Simulation summary

Compound; Space group; Functional; Remark; Net magnetic moment [μB per atom]
ScAl3N4; Cm, no. 8; r2SCAN+rVV10; -; 0.00
AuCdSb; F-43m, no. 216; DFT-r2SCAN; -; 0.00
In2Te; P-3m1, no. 164; DFT-r2SCAN; -; 0.00
SrRu2As2; I4/mmm, no. 139; DFT-PBEsol; -; 0.00
HgZnS2; R3m, no. 160; r2SCAN+rVV10; -; 0.00
PtIn6Ge2O9; Fm-3m, no. 225; r2SCAN+rVV10; -; 0.00
Sr16SnV7O32; C2/m, no. 12; HSEsol; the magnetic order is undecided; 0.02
TaPt8; I4/mmm, no. 139; DFT-r2SCAN; -; 0.00
Ag6Au7; R-3m; DFT-r2SCAN; -; 0.00
In4Se3S2; P2_1/m, no. 11; r2SCAN+rVV10; -; 0.00
ScNbC2; R-3m, no. 166; DFT-r2SCAN; -; 0.00
Sc4V23FeGe24; C2, no. 5; DFT-PBEsol; -; 0.04
LiYGe; P-62m, no. 189; DFT-PBEsol; -; 0.00
wollastonite (CaSiO3); P-1, no. 2; DFT-r2SCAN; -; 0.00
wilkmanite (Ni3Se4); -; r2SCAN+rVV10; -; 0.06
Ca7CuNb8F48; P-1, no. 2; DFT-r2SCAN; the magnetic order is undecided; 0.11
TlZnAsO4; P2_1, no. 4; r2SCAN+rVV10; -; 0.00
Sc3WO7; C222_1, no. 20; DFT-r2SCAN; -; 0.00
BiTaO4; Pnna, no. 52; r2SCANh; -; 0.00
Mg2NbN3; C2/c; DFT-r2SCAN; -; 0.00
Ta4NiGa; P4/mcc; DFT-r2SCAN; -; 0.00
TaSi2; I4/mmm, no. 139; DFT-r2SCAN; -; 0.00
Hf15AuC8N8; P1, no. 1; DFT-r2SCAN; -; 0.00
Ti3MnCo4; R-3m, no. 166; DFT-r2SCAN; -; 0.86